Simulation summary

Compound  Symmetry  System  Method  Remark  Result
tetragonal Y₅RuIn₄  P4/mmm  neutral missing yttrium atom (VY) (site 2 of 3), 40-site supercell, all Δμ = 0 relative to the elemental phases  r2SCAN  -  formation energy E_f 1.58 eV
Nb3WCN3  P3m1  -  MACE-MPA-0 (machine-learned potential)  -  formation energy -0.70 eV per atom
triclinic Mg₂In₄Ga  P1  zinc-on-indium substitution (ZnIn) (site 8 of 8), 1-in-16 replacement  PBEsol  -  substitution energy 0.28 eV
Ba4AgIn  P4/mmm  -  PBEsol  -  K0 16 GPa
tetragonal MnCo₄Ni₄ (100) surface  I4/mmm  slab thickness = 11.1 Å  HSE12  -  calculated VBM–CBM gap 0.00 eV
stannite-type Cu₂CdSiTe₄  -  tungsten-on-cadmium substitution (WCd), 1-in-4 replacement  r2SCAN  -  length of lattice vector a 6.125 Å; unit-cell parameter c 11.86 Å; mean dopant–neighbour distance over the 4 closest atoms 2.627 Å; relative variation of the volume per atom -0.643 %
monoclinic MgV₂O₆  C2/m  hydrogen-on-oxygen substitution (H_O) (2-fold site), 1-in-36 replacement  r2SCAN  doubtful: it includes the strain energy of another functional's geometry  substitution energy 3.74 eV
hexagonal Ti₂RhGa₃  P6₃/mmc  lead-on-gallium substitution (PbGa) (11-fold site), 1-in-18 replacement  r2SCAN+SOC  -  DOS near EF (about ±0.4 eV) 0.557 states/eV per atom